Ni2B [Pnma], (001) surface, 6.2 Å film / r2SCAN / surface energy 2.3 J/m2
MgSnFeF6 [C2], (1 0 0) surface plane, 5.3 Å thick film / PBEsol / surface energy 0.3 J/m2
ZrRu2Si2 [I4/mmm], (100) surface, 6.1 Å film / HSE06 (remark: doubtful: it includes the strain energy of another functional's geometry) / surface energy 2.7 J/m2
FrLuS2 [P63/mmc], (11-20) surface, 7.9 Å film / HSE06 / surface energy 0.4 J/m2
CaNbBi2O8 [Cmmm], (100) surface, 10.4 Å film / PBEsol / surface energy 0.7 J/m2
marcasite-type OsTe2, (0 1 0) surface plane, 12.8 Å thick film / LDA (remark: doubtful: it includes the strain energy of another functional's geometry) / surface energy 1.4 J/m2
Mn2SnF6 [P-31m], (11-20) surface, 11.1 Å film / PBEsol / surface energy 0.3 J/m2
LaPdAuIn [R3m], (11-20) surface, 9.4 Å film / PET-MAD-S 1.6 (machine-learned potential) / surface energy 1.0 J/m2